At the PBEsol level, NaAg4As2 [No. 166] shows a volume of 19.5 Å3/atom.